Simulation summary

r2SCAN+rVV10 gives CuCdAlTe3 in C2221 an electron DOS mass of 0.12 mₑ, a density of states effective mass of holes mdh of 1.60 mₑ, a smallest vertical gap to the next band up among states near the conduction band edge of 0.46 eV, an electron effective mass in the lightest direction of 0.13 mₑ, a heaviest principal electron mass of 0.14 mₑ and a splitting between the spin-up and spin-down conduction band minima of 0.00 eV.
a calculation of effective masses (r2SCAN on HSE06's structure, without spin-orbit coupling) gives monoclinic TlTaO3 in C2/m, no. 12 an electron DOS mass of 0.96 mₑ, a density of states effective mass of holes mdh of 2.65 mₑ, a mean hole effective mass mh* of 2.33 mₑ, a smallest vertical gap to the next band up among states near the conduction band edge of 0.60 eV, an electron effective mass in the lightest direction of 0.55 mₑ and a heaviest principal electron mass of 1.46 mₑ.
DFT (r2SCAN) predicts that monoclinic NaSbS2 in C2/c has an electron DOS mass of 1.85 mₑ, a density of states effective mass of holes mdh of 0.42 mₑ, a smallest vertical gap to the next band up among states near the conduction band edge of 0.00 eV, an electron effective mass in the lightest direction of 0.25 mₑ, a heaviest principal electron mass of 5.09 mₑ and a splitting between the spin-up and spin-down conduction band minima of 0.00 eV.
DFT (r2SCAN) gives orthorhombic RbLaSiS4 in Pnma, no. 62 an electron DOS mass of 3.48 mₑ, a density of states effective mass of holes mdh of 3.06 mₑ, a smallest vertical gap to the next band up among states near the conduction band edge of 0.00 eV, an electron effective mass in the lightest direction of 1.10 mₑ, a splitting between the spin-up and spin-down conduction band minima of 0.00 eV and an energy separation to the next conduction band at the CBM of 0.00 eV.